Calculated properties

TM gives Pb$_{3}$As$_{2}$O$_{8}$ (space group C2/m) (on the lattice of Pb3P2O8) a calculated min. direct gap of 3.434 eV.